Calculations on C6H6 adsorbed on a-Al<sub>2</sub>O<sub>3</sub> with a surface OH coverage of 7.2 per nm² (1.11 nm² cell) with ωB97M-V//r2SCAN+rVV10 (remark: not checked against measurements; includes a surface proton's move; one patch of a glass that a learned potential made; the slab has a lower form) yield an energy change on adsorption of the intact molecule (negative if bound) of -0.72 eV.
With rev-vdW-DF2//r2SCAN+rVV10, we obtain for MoF6 adsorbed on clean Pt(111) (1.07 nm² cell) (remark: this method missed its lab check on desorption; a structure isn't fully relaxed; its electronic state is in doubt) an energy change on adsorption of the intact molecule (negative if bound) of -0.38 eV.